Simulation summary

crystal	space group	method	electronic mean free path ℓ at room temperature calculated with r²SCAN [nm]
Ti<sub>5</sub>ON<sub>4</sub>	R-3m	phonons alone in r²SCAN, at 300 K	1.6
AcGa<sub>2</sub>	P6/mmm	phonons alone in r²SCAN, at 300 K	4.2
ZrBe<sub>5</sub>	P6/mmm	phonons alone in r²SCAN, at 300 K	9.5
inverse perovskite La<sub>3</sub>InN	-	phonons alone in r²SCAN, at 300 K	6.8
Li<sub>2</sub>PdPtH<sub>2</sub>	Cmmm	phonons alone in r²SCAN, at 300 K	25.3
ZrNbGe	I4/mmm	phonons alone in r²SCAN, at 300 K	8.8
Pd<sub>4</sub>Cu<sub>3</sub>Zn	Im-3m	phonons alone in r²SCAN, at 300 K	55.9
RbPtP	P2<sub>1</sub>3	phonons alone in r²SCAN, at 300 K	10.2
Ti<sub>2</sub>AlN MAX phase	-	phonons alone in r²SCAN, at 300 K	8.3
CsSrAu<sub>4</sub>	P6/mmm	phonons alone in r²SCAN, at 300 K	12.1
YRh2	Fd-3m	phonons alone in r²SCAN, at 300 K	6.7
NbSiB	Cmcm	phonons alone in r²SCAN, at 300 K	27.3